Calculated properties

Calculations on K1 Pt2 [Fd-3m] with PBE yield a mass density of 11.89 g/cm^3, a formation energy ΔE_cp relative to the most competing phases of -186 meV atom⁻¹, an E_coh per atom of 4.17 eV per atom and a DOS(E_F) of 0.41 per eV per atom.
Calculations on Au2 Lu1 Y1 [Fm-3m] with isotropic Eliashberg theory in r²SCAN yield an isotropic Eliashberg T_c (r2SCAN) of 0.7 K.